Calculations on Ba2LaZnSe5 (Cmc2_1, #36) with r2SCAN+rVV10 yield a quadrupole coupling size (Zn) of 6.73 MHz and a highest NQR line (Zn) of 1.90 MHz.

With r2SCAN+rVV10, we obtain for CsNiScS3 (P2_1/m, #11) a quadrupole coupling size (Ni) of 9.21 MHz, a highest NQR line (Ni) of 4.98 MHz, a field gradient Vzz (Sc) of 1.17 ×10²¹ V/m², a field gradient's asymmetry (Sc) of 0.31, a quadrupole coupling size (Sc) of 6.23 MHz and a highest NQR line (Sc) of 1.32 MHz.

With r2SCAN+U, we obtain for Na2CrCl4 (P2_1/c, #14) a quadrupole coupling size (Cr) of 19.5 MHz and a highest NQR line (Cr) of 9.75 MHz.

Calculations on Bi2MnInO6 (P1, #1) with r2SCAN+U yield a quadrupole coupling size (In) of 107 MHz and a highest NQR line (In) of 17.2 MHz.

Calculations on CaCuBN (P4/nmm, #129) with r2SCAN yield a quadrupole coupling size (Cu) of 5.14 MHz, a highest NQR line (Cu) of 2.57 MHz, a field gradient Vzz (B) of -2.52 ×10²¹ V/m², a field gradient's asymmetry (B) of 0.00, a quadrupole coupling size (B) of 2.47 MHz and a highest NQR line (B) of 1.24 MHz.

Calculations on CrMoO4 (I4_1md, #109) with r2SCAN+U yield a quadrupole coupling size (Mo) of 2.78 MHz and a highest NQR line (Mo) of 0.816 MHz.

With r2SCAN+U, we obtain for CoScF5 (C2/c, #15) a quadrupole coupling size (Sc) of 21.9 MHz and a highest NQR line (Sc) of 4.64 MHz.

With r2SCAN, we obtain for La2GdSbO7 (Imma) a quadrupole coupling size (Sb) of 137 MHz and a highest NQR line (Sb) of 40.0 MHz.

With r2SCAN, we obtain for RbLiZn2O3 (P4_2/mnm, #136) a quadrupole coupling size (Li) of 0.156 MHz, a highest NQR line (Li) of 0.082 MHz, a field gradient Vzz (Zn) of 4.79 ×10²¹ V/m², a field gradient's asymmetry (Zn) of 0.52, a quadrupole coupling size (Zn) of 14.1 MHz and a highest NQR line (Zn) of 4.05 MHz.

Calculations on ScTi2N (Cmmm, #65) with r2SCAN yield a quadrupole coupling size (Ti) of 41.4 MHz, a highest NQR line (Ti) of 8.78 MHz, a field gradient Vzz (N) of 1.34 ×10²¹ V/m², a field gradient's asymmetry (N) of 0.04, a quadrupole coupling size (N) of 0.661 MHz and a highest NQR line (N) of 0.502 MHz.

With r2SCAN+rVV10, we obtain for (C6H8N4)Cl2 (C2/m) a quadrupole coupling size (Cl) of 6.99 MHz and a highest NQR line (Cl) of 3.65 MHz.

With r2SCAN, we obtain for AuTiS2 (P6_3/mmc, #194) a quadrupole coupling size (S) of 9.94 MHz and a highest NQR line (S) of 4.97 MHz.

Calculations on Rb3Zn2NiF9 (P-3m1) with r2SCAN+U yield a quadrupole coupling size (Ni) of 0.037 MHz and a highest NQR line (Ni) of 0.019 MHz.

With r2SCAN, we obtain for MgAu8Al2 (C2/m, #12) a quadrupole coupling size (Al) of 5.54 MHz and a highest NQR line (Al) of 1.64 MHz.

With r2SCAN, we obtain for CuInSeS (I2_12_12_1, #24) a quadrupole coupling size (In) of 23.7 MHz, a highest NQR line (In) of 3.87 MHz, a field gradient Vzz (Se) of -15.8 ×10²¹ V/m², a field gradient's asymmetry (Se) of 0.57, a field gradient Vzz (S) of -6.53 ×10²¹ V/m² and a field gradient's asymmetry (S) of 0.52.

With r2SCAN+rVV10, we obtain for KI4Br (P-1, #2) a quadrupole coupling size (Br) of 221 MHz and a highest NQR line (Br) of 116 MHz.